Calculations on YPtAg [P-1] with r²SCAN yield a resistivity–mean free path product along the worst axis of 24.4 ×10⁻¹⁶ Ω m².